{"formula": "NiMnF₄", "sg": "P2₁/c, No. 14", "xc": "r²SCAN+U", "shear modulus μ [GPa]": 48, "Young's modulus [GPa]": 126}
{"formula": "Tc₂CoRu", "sg": "Cmcm, No. 63", "xc": "r2SCAN meta-GGA", "shear modulus μ [GPa]": 185, "Young's modulus [GPa]": 466}
{"formula": "(213̄1)-oriented Ce₆SiO₁₂ surface", "sg": "R3̄, No. 148", "xc": "r2SCAN meta-GGA", "H₂O adsorption energy (r2SCAN) [eV]": -1.03}
{"formula": "(0001)-oriented Zr₃Pb₂C₂ surface", "sg": "P3̄m1, No. 164", "xc": "r2SCAN meta-GGA", "remark": "on (0001), next to Pb", "Ea(H₂O(g) dissociative adsorption, r2SCAN) [eV]": 1.44, "dissociation barrier of adsorbed H₂O (r2SCAN) [eV]": 1.53, "H₂O dissociation TS energy (r2SCAN) [eV]": 1.44, "E_ads(dissociated H₂O, adjacent fragments, r2SCAN) [eV]": 1.04}
{"formula": "W2MoGeSi5", "sg": "Cmmm", "case": "interstitial H", "xc": "r2SCAN meta-GGA", "H–host binding energy for a single guest atom [eV]": -1.38, "volume change on inserting one H atom [Å^3]": 3.3, "ΔM_tot of the cell on adding one H atom [Bohr magnetons]": 0.00}
{"formula": "Rb₄CaCl₆", "sg": "R3̄c, No. 167", "xc": "r²SCAN+rVV10", "bulk modulus K [GPa]": 19}
{"formula": "(0001)-oriented Tc₃Ni surface", "sg": "P6₃/mmc, No. 194", "case": "ISPIN = 1", "xc": "r2SCAN meta-GGA", "specific surface energy [J/m²]": 2.75}
{"formula": "Ni₉Al₆Si₁₀", "sg": "R3m, No. 160", "xc": "r2SCAN meta-GGA", "density [g cm⁻³]": 4.92, "ΔE vs. competing phases [meV atom⁻¹]": 25, "cohesive energy per atom [eV/atom]": 4.90, "total density of states (TDOS) at EF [per eV per atom]": 0.17}